Computed values

According to PBEsol, FeMnTi2 (P4/mmm) (P4/mmm order with 67% unlike pairs) has a cell volume per atom of 13 Å³ per atom. At the HSE06+D3 level, O1-NiO2 (P-3m1) (+0.8% uniaxial strain along [1-100]) shows a cell volume per atom of 10 Å³ per atom. At the HSE06 level, Pb2Mg2SSe3 (P4mm) (at 4.5 GPa) shows a cell volume per atom of 23 Å³ per atom. At the r2SCAN level, Mo2Si (P-31m) shows a cell volume per atom of 18 Å³ per atom. According to HSE06, InNZr2 MAX phase (+0.8% biaxial strain in the (0001) plane) has a cell volume per atom of 17 Å³ per atom. According to r2SCAN, GaMgPt2 (Fm-3m) has a cell volume per atom of 15 Å³ per atom. At the PBEsol level, GeMoSi (P3212) (-0.75% biaxial strain in the (11-20) plane) shows a cell volume per atom of 14 Å³ per atom. According to r2SCAN, Au9Fe7 (I4/mmm) (remark: not the ground state) has a cell volume per atom of 16 Å³ per atom.